Computed values

Crystal  Symmetry  System  Method  Remark  Result
Zn₂Cd₄SeS₃Te₂  #5  -  DFT-r2SCAN  -  effective mass of electrons 0.12 m0
La3Al2  Immm  -  DFT-PBEsol  -  K0 50 GPa
WV2Cr  P4mm  -  MACE-MPA-0 (machine-learned potential)  -  largest normal-mode wavenumber at the simulation cell's Brillouin-zone center 314.9 cm⁻¹
W₂SeSTe₂  #1  -  SCAN  doubtful: it includes the strain energy of another functional's geometry  enthalpy of mixing ΔH_mix from the Pm end members WSeTe and WSTe 1.843 meV/atom
A15 PbV₃  -  -  DFT-PBEsol  without LO-TO splitting  maximum zone-center phonon frequency (no LO-TO splitting) 241 cm⁻¹
Ni3In2Sn  P6/mmm  -  HISS  -  K0 126 GPa
ZnS  #156  +2% (112̄0) biaxial strain  r2SCAN+rVV10  -  ΔE vs. the undeformed cell 6.985 meV/atom; mean in-plane normal stress in the tension-positive convention 2.871 GPa
Mg2Cd3SeTe4  R3m  -  vdW-DF3-opt1  doubtful: it includes the strain energy of another functional's geometry  ΔHf -0.61 eV per atom
Zn₂TlKF₆  #225  -  DFT-PBEsol  -  calculated bandgap energy 3.98 eV
Cu₂AgI₄  #82  -  DFT-HSE06  without LO-TO splitting  maximum zone-center phonon frequency (no LO-TO splitting) 152 cm⁻¹
AgPt2Ga  I4/mmm  -  DFT-PBEsol  -  frequency of the lowest Γ-point optical mode (negative values denote imaginary frequencies) 94.50 cm⁻¹
Cu3Au-type TiPt₃  -  -  DFT-HSE06  -  ΔHf -1.01 eV per atom